clean NiAl(110) surface, surface Al atom (bonded to 6 Ni and 4 Al, and to O of the adsorbate; level with the adsorbate-free surface's top heavy atom; one of 2 alike) beside reacted N2O (split into N2 (on Ni) and O (on Al and Ni)), adsorption density 1.08 nm⁻² by r²SCAN+rVV10 (remark: other products may be lower) → shortest Al–Ni bond length 2.48 Å, maximum Al–Ni bond length 2.67 Å, shortest Al-Al bond distance 2.84 Å, d$_{max}$(Al–Al) 2.95 Å, d(Al–O_ads) 1.80 Å